Computed values

Compound	System	Functional	Remark	Result
monoclinic (P21/c) HfO2 with Y on 12.5% of the cation sites and compensating vacancies on 3.12% of the O sites	clamped to the polar phase's (001) plane at +2% biaxial strain, in its own lowest orientation, one quasi-random Hf28Y4O62 cell	r²SCAN+rVV10	-	Born effective charge Z* of Y (average) 3.91 e; Born effective charge Z* of Hf (average) 5.07 e; Born effective charge Z* of O (average) -2.54 e
polar orthorhombic HfO2 (space group Pca2_1) with 9.38% of the cations replaced by Y and 9.38% by V	fully relaxed, single Hf26Y3V3O64 SQS	r²SCAN+rVV10	the cell is held, and may deform if free	Born effective charge Z* of Y (average) 4.04 e; Born effective charge Z* of Hf (average) 5.27 e; Born effective charge Z* of V (average) 5.56 e; Born effective charge Z* of O (average) -2.59 e